monoclinic Mg$_{2}$SnGe$_{2}$O$_{8}$ (C2/m, #12)
functional: GGA-PBEsol
remark: doubtful: the cell and its end members may not have kept one structure
mixing energy relative to Mg$_{2}$Ge$_{3}$O$_{8}$ and Mg$_{2}$Sn$_{3}$O$_{8}$ in the C2/m structure: 18.89 meV/atom